Simulation summary

TiNbCrMn (F-43m)
functional: r²SCAN
net spin moment: 0.42 Bohr magnetons per atom

RbAgNpBr6 (P-31c)
functional: r2SCAN+rVV10
net spin moment: 0.33 Bohr magnetons per atom

Co5GaB2 (Immm)
functional: r²SCAN
net spin moment: 0.75 Bohr magnetons per atom

Ac6MnGe2S14 (P3)
functional: r2SCAN+rVV10
net spin moment: 0.22 Bohr magnetons per atom

Cs3US4 (P2/c)
functional: r2SCAN+rVV10
net spin moment: 0.00 Bohr magnetons per atom

IrF4 (Fdd2)
functional: r²SCAN
net spin moment: 0.20 Bohr magnetons per atom

La3Fe2In3 (C2/m)
functional: r²SCAN
net spin moment: 0.00 Bohr magnetons per atom

VCrRhPt (I-4m2)
functional: r²SCAN
net spin moment: 0.00 Bohr magnetons per atom

Sc8Zn2In (C2/m)
functional: r²SCAN
net spin moment: 0.03 Bohr magnetons per atom

Mn2Cu5Au5 (C2/m)
functional: r²SCAN
net spin moment: 0.00 Bohr magnetons per atom

LiCr(CO3)(SO4) (P21)
functional: r2SCAN+U
net spin moment: 0.00 Bohr magnetons per atom

Ca3Mn2W2O12 (P1)
functional: r2SCAN+U
net spin moment: 0.00 Bohr magnetons per atom